[RPBE on rescaled r²SCAN geometries] MoSi₂ (moly disilicide) (space group I4/mmm, no. 139), (110) cleavage, C11b-type, cleavage between two mixed Mo–Si planes spaced 2.26 Å apart (remark: not checked against measurements): relaxed work of separation (both faces together, in the 1×1 cell) = 4.03 J/m², rigid work of separation (both faces together, unrelaxed) = 4.18 J/m², peak traction (in rigid separation, estimated at r2SCAN's peak opening) = 33.0 GPa
[harmonic transition-state theory on RPBE//rev-vdW-DF2] loss of one H atom from adsorbed CH₃OH to the Mo(110) surface, leaving CH₃O* and H*, at a CH₂CHCH₂ precoverage of 2.7 per nm², supercell area of 1.12 nm²: log10 of the forward rate constant in s⁻¹ (200 °C) = 10.5, log10 of the forward rate constant in s⁻¹ (300 °C) = 11.0, log10 of the forward rate constant in s⁻¹ (400 °C) = 11.3, log10 of the backward rate constant in s⁻¹ (300 °C, per site at unit coverages) = -0.7
[hybrid DFT (HSE06)] single H2O inserted into amorphous In-Ga-Zn oxide (3:1:2 cation ratio) as an intact molecule or an OH pair, at a site beside a void where it rests at charge 0 as two hydroxyls, with O bonded to Zn at 2.06 Å, In at 2.14 Å, and O bonded to Ga at 1.96 Å, In at 2.34 Å (remark: a learned potential made the glass; not checked against measurements, and a related check on crystals missed; one site in one model): energy as two hydroxyls less that as the whole molecule = -0.20 eV
[HSE06 on r²SCAN+rVV10 geometries] zinc blende GaN with Ge on 6.25% of the cation sites and compensating vacancies on 2.08% of the cation sites, stress-free, one quasi-random Ga44Ge3N48 cell (remark: this method missed its lab check): computed band gap (counting any defect levels) = 2.06 eV
[HSE06 on r²SCAN geometries] non-crystalline In-Zn oxide of metal composition In:Zn = 1:3, O atom (bonded to 4 Zn; 3.51 Å from the defect) at interstitial H (charge -1; as H on metal; nearest metals Zn at 1.7 Å, Zn at 1.7 Å, Zn at 2.6 Å, Zn at 2.6 Å and Zn at 2.7 Å) (remark: such values missed their lab check; a learned potential made the glass; usually not the lowest form at this charge): quadrupole coupling C_Q of ¹⁷O = -2.75 MHz
[HSE06 ΔSCF] Si(110)–SiO₂ interface model 2, O atom (bonded to 2 Si at 1.61 to 1.68 Å with an angle of 152°; 3.5 Å from the defect's centre; at the interface) at a Si dangling bond (backed by three Si, a centre of the Pb family) (charge -1; 0.9 Å into the Si from the interface) in a stack (remark: atoms' shifts narrowly missed their lab check; one small model of the interface): core-level O 1s binding-energy shift (relative to the same atom without the defect) = -0.56 eV
[HSE06 on r²SCAN geometries] non-crystalline Ga-Zn oxide of metal composition Ga:Zn = 5:1, O atom (bonded to 2 Ga and 2 Zn at 1.87 to 2.26 Å), pristine structure from quench run 1 (remark: such values missed their lab check; a learned potential made the glass): quadrupole coupling C_Q of ¹⁷O = 3.64 MHz
[ωB97X-D3(BJ)] gaseous CoS, name: cobalt monosulfide: zero-point energy = 0.026 eV, harmonic wavenumber = 425 cm-1
[RPBE at r²SCAN's lattice] Si (elemental silicon), complex formed by a gold substitutional and the hydrogen interstitial, charge -2, C3v symmetry, local vibrational mode: the only one, mainly a stretch of Au-H: harmonic wavenumber (64-site cell, one k-point) = 1795 cm-1
[r²SCAN-D4//ωB97X-D3(BJ)] gaseous Te(SiH3), name: (silyl)tellurium (remark: not checked against measurements): vertical ionization energy = 8.67 eV, adiabatic ionization energy = 8.53 eV, vertical electron affinity = 2.24 eV, adiabatic electron affinity = 2.36 eV, anion vertical detachment energy = 2.48 eV
[DFT (PBEsol)] perovskite BaTiO3 with 1 Ba vacancy and 1 O vacancy in 8 formula units, lowest arrangement found, stress-free, space group Cm, pseudocubic axes a ≤ b ≤ c (remark: the same calculation in PBEsol on the r2SCAN+rVV10 structure missed its lab check): optical permittivity along a = 6.00, optical permittivity along b = 6.00, optical permittivity along c = 5.34
[harmonic transition-state theory on optB88-vdW//rev-vdW-DF2] CH₃N(CH)CHCH(O)N(CH₃)CH₃* → CH₃N(C)CHCH(O)N(CH₃)CH₃* + H* on Co(0001) (remark: the same calculation in rev-vdW-DF2 missed its lab check on barriers): log10 of the forward rate constant in s⁻¹ (200 °C) = 9.3, log10 of the forward rate constant in s⁻¹ (300 °C) = 10.1, log10 of the forward rate constant in s⁻¹ (400 °C) = 10.6, log10 of the backward rate constant in s⁻¹ (300 °C, per site at unit coverages) = 7.8
[transition-state theory on r²SCAN+rVV10] hydroxylated m-ZrO₂(-111) with 4.5 × 10¹⁴ bridging OH/cm², reaction [C4H8O]H* + Hf(NMe2)4 → [C4H8O]Hf(NMe2)3* + HNMe2 (Hf(NMe2)4 = tetrakis(dimethylamido)hafnium) at a full inhibitor layer of butanal (bound by butanal + H* → C4H9O*; 3.0 per nm²), 1.33 nm² supercell, gas pressure 10 Pa (remark: not checked against measurements; from a constrained structure, not a true saddle; the top may be a constrained point on the way into the layer; with estimated vibrations): Arrhenius activation energy of the reaction from the adsorbed state (250 °C) = 0.71 eV, log10 of the prefactor of the reaction from the adsorbed state in s⁻¹ (250 °C) = 7.7, log10 of the rate constant of the reaction from the adsorbed state in s⁻¹ (250 °C) = 0.9, log10 of the reverse rate constant in s⁻¹ (250 °C) = 3.7, log10 of the reaction probability per collision (250 °C) = -11.7
[LAK on r²SCAN geometries] amorphous In-Ga-Zn oxide (In:Ga:Zn = 1:1:2), In atom (neighbours O at 2.08, 2.12, 2.17 and 2.42 Å; H at 1.73 Å; nearest metal Zn at 3.05 Å; 1.73 Å from the defect) at an O vacancy holding two H (charge 0; as two H on metals; the missing O was bonded to 3 In and 1 Zn; nearest metals In at 2.1 Å, Zn at 2.3 Å, In at 2.5 Å, In at 2.6 Å and Zn at 3.4 Å) (remark: such values missed their lab check, which had only other elements; a learned potential made the glass; includes a lasting rearrangement of the glass): quadrupole coupling C_Q of ¹¹⁵In = -442 MHz, field-gradient asymmetry η = 0.64
[rev-vdW-DF2] bilayer of MoSSe (S-Mo-Se from the bottom) on MoSSe (Se-Mo-S from the bottom) in AbA BaB stacking, stacking listed bottom to top, anions in uppercase (remark: not checked against measurements): interlayer shear mode of rigid layers = 18.6 cm-1, interlayer breathing mode of rigid layers = 34.9 cm-1
[transition-state theory on HSE06-D3(BJ)//r²SCAN+rVV10] amorphous Ta2O5 with 4.7 OH per nm², reaction O-H* + MoO2Cl2 → O-MoO2Cl* + HCl at a full inhibitor layer of bis(dimethylamino)dimethylsilane (bound by SiMe2(NMe2)2 + H* → SiC4H12N* + C2H7N; 3.1 per nm²), less one molecule per cell,, 1.27 nm² cell, gas at 10 Pa (remark: not checked against measurements; one patch of a glass that a learned potential made; the slab has a lower form; with estimated vibrations): Arrhenius activation energy of the reaction from the adsorbed state (400 °C) = 0.20 eV, log10 of the rate constant of the reaction from the adsorbed state in s⁻¹ (400 °C) = 10.3, log10 of the reverse rate constant in s⁻¹ (400 °C) = 10.0, log10 of the reaction probability per collision (400 °C) = -2.9
[ωB97X-D3(BJ)] gaseous PdF4⁺, doublet, in loosely held pieces, cation of: palladium tetrafluoride (remark: a ground state's spin is unsure): zero-point energy = 0.206 eV, lowest harmonic wavenumber = 36 cm-1, highest harmonic wavenumber = 1076 cm-1
[PBEsol ΔSCF on r²SCAN+rVV10 geometries] bare NiAl(110) surface, N atom (bonded to 3 C, and to Al of the surface) of intact adsorbed NMe3, adsorbed at a surface density of 1.08 × 10¹⁴ per cm² (remark: its lab check passed, but had no case like this; the hole is probably overscreened in this small cell): core-level N 1s binding energy (from the Fermi level, calibrated to one measured line) = 400.56 eV
[HSE06-D3//r²SCAN+rVV10] CHF₃ on fluorinated β-phase Ga₂O₃(010) with terminal and bridging F densities of 2.9 and 8.7 nm⁻², intact molecule, surface coverage 0.73 nm^-2 (remark: not checked against measurements; the surface is metastable, as it has a lower form): adsorption energy (negative if bound) = -0.45 eV
[ωB97M-V//ωB97X-D3(BJ)] Ru⁻ + Br channel of DEA to gaseous RuBr (remark: not checked against measurements; an atom's spin-orbit lowering may be too small): thermochemical threshold energy at 0 K = 2.45 eV
[LAK] LaCo₂B₂ (space group I4/mmm, no. 139), at the r2SCAN equilibrium geometry: ballistic conductance per area (across the (001) plane) = 0.562 ×10¹⁵ S/m², ballistic conductance per area (across the (100) plane) = 0.456 ×10¹⁵ S/m², ballistic conductance per area (across the (110) plane) = 0.475 ×10¹⁵ S/m², ballistic conductance per area (across the (101) plane) = 0.468 ×10¹⁵ S/m², ballistic conductance per area (across the (111) plane) = 0.484 ×10¹⁵ S/m²
[DFT (r2SCAN)] amorphous multicomponent oxide with In, Ga and Zn cations in a mole ratio of 1:3:2, Ga atom (bonded to 5 O at 1.86 to 2.05 Å), pristine structure from quench run 2 (remark: such values missed their lab check; a learned potential made the glass): quadrupole coupling C_Q of ⁷¹Ga = 26.8 MHz, field-gradient asymmetry η = 0.50
[rev-vdW-DF2] C adlayer on the Ir(211) surface, supercell area of 1.09 nm² (remark: the surface itself rearranges; may be far too high, as forms that rebuild the surface were set aside): work function (11.0 per nm²) = 5.52 eV, mean Bader charge per adsorbate (11.0 per nm²) = -0.52 e, work function (14.6 per nm²) = 5.82 eV, mean Bader charge per adsorbate (14.6 per nm²) = -0.47 e
[PBE0-D3(BJ)//ωB97X-D3(BJ)] reaction Mo(CO)₂(NH₃)(g) + e⁻ → Mo(CO)₂(g) + NH₃⁺(g) + 2e⁻ (remark: not checked against measurements; a ground state's spin is unsure): thermochemical threshold energy at 0 K = 11.25 eV